Simulation summary

Formula, Space group, Functional, Width of the photon-energy range with indefinite permittivity [eV], Chroma in the L*a*b* color space, L* value, a*, b* component in CIE L*a*b* color space, Minimum plasma frequency over polarization directions [eV]
LiMg4HgSi, P4/mmm, r²SCAN, 0.00, 8, 78, 4, -7, 3.17